First-principles data

When the Li_{Ga}–Hf_{Ga} pair in monoclinic Ga2O3 (in its lowest form at each charge) is calculated with DD-r2SCAN (remark: not checked against measurements), the relaxation volume in charge state +1 with the Fermi level at the valence band maximum is 10.3 Å3 and the relaxation volume in charge state +1 with the Fermi level at the conduction band minimum is 17.5 Å3.
We ran DD-PBE0 on r2SCAN geometries on an interstitial W atom in normal-density a-SiO2 generated by bond switching (charge +1, mean over cells) (remark: not checked against measurements; the glass is a bond-switching model; a lower path may be missing; an electronic state is unsure) and found that its migration barrier over 10 Å from the lowest-energy site is 2.35 eV.
We ran r2SCAN ΔSCF on r2SCAN+rVV10 geometries on a surface Co atom (bonded to H and 9 Co; level with the adsorbate-free surface's top heavy atom; one of 2 alike) beside the adsorbed product of the step GeH4 → GeH3* + H* on clean Co(0001) (coverage 1.19 per nm²) (remark: its lab check passed, but had no case like this; its calibration, in a metal, may not carry over; the product may have lower forms; about the mean of a spin-split line) and found that its Co 2p3/2 binding energy (referenced to the Fermi level, calibrated to one measured line) is 778.35 eV.
When an added Ge atom in a-ZrO2 (mean over cells' lowest sites) is calculated with r2SCAN+rVV10 on r2SCAN geometries (remark: not checked against measurements; a learned potential made the glass; charge or spin leaves the guest in some cells), the E(0/2+) - E_VBM is 3.14 eV.
When rutile TiO2 with 1 Ga for Ti and 1 P for Ti in 16 formula units (lowest arrangement found, stress-free, space group P1, the ideal rutile cell's axes a ≤ b) is calculated with PBEsol on r2SCAN+rVV10 geometries (remark: not checked against measurements; the rutile cell can't hold a distortion that may lower it), the average a-axis dynamical effective charge of titanium is 5.73 e, the mean Born charge of titanium in the b direction is 5.81 e, the mean Ti Born charge Z* parallel to the c axis is 7.18 e, the average a-axis dynamical effective charge of phosphorus is 4.29 e, the mean Born charge of phosphorus in the b direction is 4.05 e and the mean P Born charge Z* parallel to the c axis is 4.64 e.
When inward H transport at the ε-TaN(10-11) surface terminated by N (the most weakly bound atom of an adsorbed layer of 9.5 H atoms/nm² (8 per cell), with the others left on the surface, from its most stable site up to 2.15 Å deep to that 2.15 to 4.3 Å deep) is calculated with RPBE on rescaled rev-vdW-DF2 geometries (remark: not checked against measurements; not the effective barrier, as the route passes a lower minimum that would trap the atom), the E_TS − E_IS without zero-point energy is 2.05 eV.
When an O atom (bonded to 2 In and 1 Ga; to 2 In, 1 Ga and 1 Zn without the defect; 2.58 Å from the defect) at an O vacancy holding one H (charge -1; as H on metal; the missing O was bonded to 1 In, 1 Ga and 1 Zn; nearest metals In at 1.9 Å, Ga at 2.0 Å, Zn at 2.4 Å, In at 2.5 Å and Ga at 3.0 Å) in amorphous InGaZnO_x (In/Ga/Zn molar ratio 3/2/1) is calculated with HSE06 on r2SCAN geometries (remark: such values missed their lab check; a learned potential made the glass; it may ionize in a larger cell; metals trap two of the electrons, and in HSE06 such forms are almost never as stable as charge +1; includes a lasting rearrangement of the glass), the electric quadrupole coupling constant C_Q of the O-17 nucleus is 2.51 MHz.
We ran r2SCAN+rVV10 on a 3-atom Sb cluster on Ir(111) (lowest form found, unreacted with the surface) (remark: this method missed its lab check) and found that its E_b = [n E_adatom/slab − E_cluster/slab − (n − 1) E_slab]/n is -0.09 eV, its detachment energy of one atom to an isolated adatom is -0.17 eV and its E_b/n relative to isolated gas-phase atoms (positive = bound) is 4.73 eV.
When the reaction SiH3CH3* → SiH2CH3* + H* on Si-terminated Mo3Si(110) precovered with 3.7 PF3 per nm² (1.35 nm² cell) is calculated with harmonic transition-state theory on RPBE//rev-vdW-DF2 (remark: the layer rearranges into a higher form than its reference, and a lower one may exist; the saddle has no imaginary mode on a rigid slab; the reactant is unbound in this method, so this means little), the 200 °C forward rate constant, log10(k/s⁻¹) is 11.7, the 300 °C forward rate constant, log10(k/s⁻¹) is 11.9 and the 400 °C forward rate constant, log10(k/s⁻¹) is 12.0.
We ran binary-encounter-Bethe (BEB) theory on G0W0 levels//ωB97X-D3(BJ) on gaseous GeH2(NH2) (name: amidodihydridogermanium) (remark: not checked against measurements) and found that its electron-impact ionization rate constant (Maxwellian EEDF, T_e = 2 eV) is 4.2e-16 m³/s, its electron-impact ionization rate constant (Maxwellian EEDF, T_e = 3 eV) is 2.6e-15 m³/s, its electron-impact ionization rate constant (Maxwellian EEDF, T_e = 5 eV) is 1.4e-14 m³/s and its electron-impact ionization rate constant (Maxwellian EEDF, T_e = 10 eV) is 6.2e-14 m³/s.
When As on Ge's site next to As on Ge's site in diamond-cubic Ge in Fd-3m (in its lowest form at each charge) is calculated with DFT-HSE06 (remark: the pair may not be bound), the lowest principal elastic dipole moment at charge +1 and E_F = E_v (positive sign: defect expands the lattice) is 0.5 eV, the intermediate principal double-force moment of the defect (elastic dipole, positive = expansive), charge +1, Fermi level at the top of the valence band is 0.5 eV and the largest principal value of the elastic dipole tensor in charge state +1 with the Fermi level at the VBM (positive for lattice expansion) is 9.2 eV.
We ran r2SCAN on HSE06 geometries on the Hg_{Sn} defect in rutile SnO2 in P4_2/mnm, No. 136 (charge -1, spin 1/2, about C2h symmetry) and found that its total mercury spin population is 0.27 electrons, its total oxygen spin population is 0.72 electrons and its total tin spin population is 0.01 electrons.
We ran HSE06 ΔSCF on r2SCAN+rVV10 geometries on a C atom (in a molecule with no bond to the surface; bonded to H, 2 C and Hf; one of 10 alike) of intact adsorbed HfCp2Me2 on amorphous Al2O3 with a surface OH density of 7.2 nm⁻² (coverage 0.90 per nm²) (remark: its lab check passed, but had no case like this; one small patch, and a learned potential made the glass; the surface is metastable, as it has a lower form) and found that its C 1s core-level binding energy (CLBE, from the surface's pre-adsorption vacuum level, aligned to one measured peak) is 289.35 eV.
When the V_{O}–Y_{Zr} pair in monoclinic ZrO2 in P2_1/c, No. 14 (charge -1, on the O site with 3 Zr at 2.05 to 2.16 Å) is calculated with DFT-r2SCAN (remark: the vacancy's electrons may be shared out unevenly), the Bader atomic charge at a single Zr site (distance to defect centre: 2.9 Å) is 2.12 e, the Bader atomic charge at a single O site (distance to defect centre: 3.1 Å) is -1.32 e, the Bader atomic charge at a single O site (distance to defect centre: 3.3 Å) is -1.37 e, the O Bader charge (mean of 2 atoms, 3.4 Å from defect centre) is -1.37 e, the Bader atomic charge at a single Zr site (distance to defect centre: 3.4 Å) is 2.65 e and the Bader atomic charge at a single O site (distance to defect centre: 3.5 Å) is -1.32 e.
We ran r2SCAN with semicore states on an O atom (bonded to 2 Ga and 2 Zn at 1.83 to 2.47 Å) in amorphous GaZnO_x (Ga/Zn = 1/1) (defect-free, quenched sample 8) (remark: such values missed their lab check; a learned potential made the glass) and found that its electric quadrupole coupling constant C_Q of the O-17 nucleus is 4.88 MHz.
We ran rev-vdW-DF2 on the reaction Al(C2H5)3I* + Cu* → Al(C2H5)2I* + Cu(C2H5)* on Al/Cu-terminated η2-CuAl(001) (axes b < c < a) (remark: this method missed its lab check; the path's real top is probably higher; only an estimate, as no saddle converged) and found that its activation barrier with respect to the separately adsorbed reactants is 0.73 eV.
We ran r2SCAN+rVV10 on dicobalt hexacarbonyl tert-butylacetylene adsorbed on α-cristobalite SiO2(101) with 4.9 F per nm² (coverage 0.61 per nm², intact) and found that its minimum nonbonded H(ads)···F(surf) distance is 2.42 angstrom and its maximum change in Co–C bond length upon adsorption is 0.012 angstrom.
We ran PBEsol at r2SCAN's lattice on the V_{As}–Be_{Ga} pair in GaAs (charge 0, Cs symmetry, local vibrational mode: the 3rd highest of 3) and found that its harmonic wavenumber for a supercell of 64 lattice sites with single-k-point sampling is 286 cm-1.
We ran DFT-HSE06 on polar orthorhombic (Pca21) ZrO2 with Tb on 12.5% of the cation sites and compensating vacancies on 3.12% of the O sites (stress-free, one quasi-random Zr28Tb4O62 cell) (remark: not checked against measurements; a more distorted form of the stress-free polar phase is lower) and found that its a-axis lattice constant is 5.291 angstrom, its unit-cell edge b is 5.105 angstrom and its c lattice parameter is 5.160 angstrom.
When the reaction N2H4(g) + CH3* → N2H3* + CH4(g) (exchange with a surface group; the molecule's H atom bonds to the surface group's C atom, and the rest of the molecule stays on the surface) at a surface Ga atom on GaN(0001) surface with spectator H adatoms away from the reaction site (H on three top atoms in four, a neighbouring Ga bears H, 1.05 nm² cell) is calculated with RPBE//r2SCAN+rVV10 (remark: not checked against measurements), the activation barrier from the adsorbed state is 1.45 eV, the E_TS relative to separated reactants is 0.32 eV and the reverse barrier from the adsorbed products is 1.14 eV.
We ran r2SCAN ΔSCF on a hydroxyl's O at an O vacancy holding two H (charge +2) in amorphous InGaZnO_x (In/Ga/Zn molar ratio 10/1/1) (remark: a learned potential made the glass; some sites include a lasting rearrangement of the glass) and found that its 1σ spread of the O 1s core-level binding-energy shift over 7 sites is 0.25 eV.
When the Ge_{Mg} defect in MgZnSe2 in P-4m2, No. 115 (an ordered alloy) is calculated with r2SCAN+rVV10, the number of unpaired spins in charge state +2 is 0.0, the number of unpaired spins in charge state +1 is 1, the number of unpaired spins in charge state 0 is 0.0 and the m_loc(Ge), q = +1, PAW-sphere projection is 0.17 μ_B.
When the Sb_{Cd} defect in CdTe (charge +1, atom: Te with 3 Cd at 2.89 Å and 1 Sb at 2.97 Å, 3.0 Å from the defect) is calculated with r2SCAN ΔSCF (remark: such values missed their lab check, which had only other elements), the Te 3d BE shift vs. pristine crystal is 0.32 eV, the Te 3d initial-state CLS vs. defect-free bulk is 0.60 eV and the ΔE_B(Te 3d) due to final-state effects (vs. the pristine host) is -0.28 eV.
We ran DFT-HSE06 on Al on Hf's site near the interface of amorphous HfO2 on amorphous InGaZn4O7 (1.0 Å into the amorphous HfO2 from interface 1, at a site bonded to 5 O) (remark: one site in one model; shallow levels aren't counted) and found that its stable charge state at the a-InGaZn4O7 VBM is 1 e and its stable charge state at the CBM of amorphous InGaZn4O7 is -1 e.
We ran ωB97X-V on the TS of the ligand exchange MoF5(g) + SiH2Cl2(g) → MoHF4(g) + SiHCl2F(g) (doublet path) and found that its length of the developing silicon–fluorine bond is 1.84 angstrom and its BO_Mayer(Si–F) of the forming bond is 0.58.
When the C_{O}–Ba_{Hf} pair in monoclinic HfO2 (charge +1, spin 1/2, on the O site with 3 Hf at a mean 2.08 Å, about C1 symmetry, nucleus: Hf with 7 O at 2.01 to 2.25 Å, 3.15 Å from the atom with the most spin) is calculated with DD-PBE0 on HSE06 geometries (remark: this charge is never the stable one), the Voronoi spin population of the atom is 0.014 electrons.
We ran DFT-PBEsol on (Ca, Ge)-codoped AlN in the rocksalt structure (16.7% and 16.7% of cation sites, respectively) (stress-free, one quasi-random Al32Ca8Ge8N48 cell) (remark: not checked against measurements) and found that its a-axis lattice constant is 4.226 angstrom.
When zirconium atoms randomly occupying aluminum lattice sites in Zr4Al3 in P6/mmm, No. 191 (6.2 per 100 lattice sites, or 14% of the Al sites) is calculated with LDA on PBEsol geometries, the electronic density of states at the Fermi energy, N(E_F) is 0.79 states/(eV atom).
When O at the Σ3 (112)[1-10] symmetric tilt grain boundary (coherent twin) in bcc W (interstitial, 1.36 solute atoms per nm²) is calculated with PBEsol with spin–orbit coupling + Landauer transport (remark: the same calculation in r2SCAN missed its lab check on pure metals' clean boundaries; the functionals differ widely on the added resistance; may not be converged), the solute-induced increase in specific grain boundary resistance is 0.050 fΩ m², the Sharvin-corrected specific resistance is 1.24 fΩ m², the mean electron reflection probability is 49.2 % and the ballistic Landauer conductance per unit area is 0.3970 ×10¹⁵ S/m².
When the reaction MoCl5 → MoCl4* + Cl* (dissociative adsorption) on bare Ag(111) (1.15 nm² cell) is calculated with r2SCAN+rVV10, the R(Mo-Cl) in the transition-state geometry, bond broken is 3.73 angstrom and the lower bound on the imaginary frequency of the transition state is 30 cm-1.
We ran r2SCAN+rVV10 on Pca2₁ Hf0.5Zr0.5O2 ((011) film at 0% biaxial strain, one quasi-random Hf16Zr16O64 cell, uniform polarization reversal with the polar and spacer layers swapping roles) and found that its transition-state volume per cation is 33.66 Å3 and its calculated energy gap (at the transition state) is 4.9 eV.
When the H_{i}–V_{N} pair in c-BN (charge +1, spin 1/2, about C3v symmetry, nucleus: B with 1 H at 1.22 Å and 3 N at 1.54 Å, 1.22 Å from the atom with the most spin) is calculated with PBEsol on HSE06 geometries, the isotropic ¹¹B hyperfine coupling constant is 123 MHz, the b(¹¹B) (A∥ = a + 2b) is 18.1 MHz, the nuclear quadrupole coupling constant of ¹¹B is -0.62 MHz and the Voronoi spin population of the atom is 0.125 electrons.